DFT results

Crystal  Symmetry  Method  Result
BaCaOSe  P63mc, No. 186  LDA  cell volume per atom 25.8 A^3/atom
MnFe2Al2In  I4/mmm  LDA  net magnetization 0.65 μB/atom